Computed values

## PbSrRu₂O₆ (Amm2, no. 38), fixed BaSrRu₂O₆ cell
PBEsol results
calculated bandgap energy: 0.00 eV